Calculated properties

rocksalt lanthanum antimonide in Fm-3m was studied in r²SCAN+rVV10, where its La 5d PDOS at E_F (states/eV/La atom) equals 0.059, its La 4f PDOS at E_F (states/eV/La atom) equals 0.018, its Sb 5s PDOS at E_F (states/eV/Sb atom) equals 0.00 and its Sb 5p PDOS at E_F (states/eV/Sb atom) equals 0.064.